Q: What does r2SCAN+U give for K2Co(OH)6 [R-3]?
A: The mean atomic volume is 9.5 Å³/atom.